First-principles data

[LAK on r²SCAN geometries] amorphous InGaZnO4 (a-InGaZnO4), Ga atom (bonded to 4 O; 3.86 Å from the defect) at an O vacancy holding two H (charge +2; as one H on metal and a hydroxyl; the missing O was bonded to 3 In and 1 Zn; nearest metals In at 1.8 Å, Zn at 2.0 Å, In at 2.4 Å, In at 2.6 Å and Ga at 3.5 Å) (remark: such values missed their lab check; a learned potential made the glass; includes a lasting rearrangement of the glass): NQCC C_Q for Ga-71 = 9.9 MHz